The initial uptake of tricarbonyl(trimethylenemethane)ruthenium with no inhibitor on bare Ru(0001) surface relative to amorphous TiO2 with 4.1 OH nm⁻² (precursor at 10 Pa) was studied in transition-state theory on optB88-vdW//r2SCAN+rVV10 (no better than guessing on published processes) (remark: r2SCAN+rVV10 missed its lab check on sticking probabilities; first steps on ideal surfaces, not a film's selectivity; one patch of a glass that a learned potential made; this approach missed its lab check on selectivity; uptake on Ru(0001) may be too high), where its log10 of the uptake rate on Ru(0001) over that on TiO2 (150 °C) equals 6.9 and its log10 of the uptake rate on Ru(0001) over that on TiO2 (250 °C) equals 6.7.